rev-vdW-DF2 predicts that an ordered monolayer of the carboxylic acid C5H10O2 (R-COOH → RCOO* + ½ H2, R = butyl) on bare Ni(111) surface (grafting density 3.85 molecules/nm², 1 per simulation cell) has a tail gauche bond count of 0 per cell, an average number of bonds anchoring the adsorbate to the surface of 2 per molecule and a mean O_ads–Ni_surf bond length of 1.94 Å.